{"formula": "MgMo2Si2", "sg": "P4/mbm", "case": "(110) surface, ending in half a plane of Mg over Mo", "xc": "r2SCAN meta-GGA", "electron work function [eV]": 3.89}